Simulation summary

Within HSE06, Na substituting for Sr paired with Na substituting for Sr (Na_Sr–Na_Sr) in tetragonal SrTiO3 (I4/mcm) (charge -1, spin 1/2, about C1 symmetry, nucleus: Na with 11 O at 2.60 to 2.97 Å, part of the defect, 6.19 Å from the atom with the most spin) (remark: this charge is never the stable one; some of the distortion may be the host's own; the isotropic part lacks core polarization) is found to have a ²³Na HFC principal value Ai (smallest in magnitude) of -0.06 MHz, a principal component of the sodium-23 hyperfine interaction with the second-largest magnitude of -0.10 MHz and a largest-magnitude principal value of the ²³Na hyperfine tensor of 0.16 MHz.